Computed values

According to DFT (r2SCAN), a neutral missing Sb atom (VSb) (site 3 of 4) in In2AlAsSb2 [P3m1] (vs. pure elements, 36 atoms/cell) (remark: doubtful) has a defect formation energy of 3.42 eV.

At the DFT (PBEsol) level, LaPt4Pd intermetallic [P6/mmm] shows a density of states within about 0.4 eV of the Fermi level of 0.671 states/eV per atom, a shear modulus (Hill average) of 81.29 GPa, a Young's modulus (Hill average) of 214.0 GPa, an elastic constant C11 of 293.3 GPa, an elastic constant C12 of 144.0 GPa and an elastic constant C13 of 129.8 GPa.

According to DFT (PBEsol), aluminum silicide (Al12Si) [Im-3] (remark: doubtful) has a density of states within about 0.4 eV of the Fermi level of 0.443 states/eV per atom.

At the DFT (PBEsol) level, Cr substituting for Ga (CrGa) in Mo2GaC MAX phase (substitution level 1/8) shows a density of states within about 0.4 eV of the Fermi level of 0.627 states/eV per atom, a spin polarisation near the Fermi level of 9.19 %, a net spin moment of the cell of 2.599 μB and a largest spin moment on one atom of 2.675 μB.

At the r²SCAN+SOC level, a (100) slab of YTiIr2Al intermetallic [I-4m2] (8.0 Å thick film) shows a theoretical band gap of 0.00 eV.

At the hybrid DFT (HSE06) level, IrGe [Pnma] shows a density of states within about 0.2 eV of the Fermi level of 0.426 states/eV per atom.

According to SG4, the (0001) surface of Pd3Te2 [R32] (5.3 Å film) (remark: doubtful: it includes the strain energy of another functional's geometry) has a surface energy of 1.06 J/m2.

According to DFT (PBEsol), NiCu8Ga6 intermetallic [R-3] has a density of states within about 0.4 eV of the Fermi level of 0.316 states/eV per atom.

According to DFT (r2SCAN), UFe8Al4 intermetallic [I4/mmm] (remark: doubtful) has a density of states within about 0.4 eV of the Fermi level of 0.726 states/eV per atom, a spin polarisation near the Fermi level of -43.56 % and a largest spin moment on one atom of 2.739 μB.

At the PET-OMat-S+D3(BJ) (machine-learned potential) level, ordered Cd0.2Zn0.8Se0.2Te0.8 [R3m] shows a lowest optical phonon at the zone centre (negative if imaginary) of 19.46 cm⁻¹.

According to hybrid DFT (HSE06), Nb substituting for Ti in TiW7 [P-4m2] (1 in 4) has a density of states within about 0.4 eV of the Fermi level of 0.502 states/eV per atom.

At the DD-r²SCANH level, Mn3B2O6 [Pnnm] (remark: not the ground state) shows a theoretical widest gap near the Fermi level of 4.538 eV, a theoretical gap between filled and empty levels of 4.538 eV and a largest spin moment on one atom of 4.486 μB.

At the DFT (r2SCAN) level, the (100) surface of Ba6Au2Al [Fmmm] (11.4 Å film) shows a work function of 2.44 eV.

At the DFT (PBEsol) level, the (11-20) surface of RhPt3 [R-3m] (5.5 Å film) shows a work function of 5.36 eV.

At the hybrid DFT (HSE06) level, Fe substituting for Ta (site 2 of 2) in BiTaO4 [P-1] (25% Fe) shows a lattice constant a of 5.434 Å, a lattice constant b of 7.636 Å, a lattice constant c of 7.690 Å, a mean distance from the doped site to its 6 nearest neighbours of 2.068 Å and a change in volume per atom of -4.707 %.

According to SevenNet-0 (machine-learned potential), a neutral missing Sn atom (VSn) (site 3 of 3) in Ni2InSn intermetallic [Pmm2] (vs. pure elements, 24 atoms/cell) has a defect formation energy of 1.61 eV.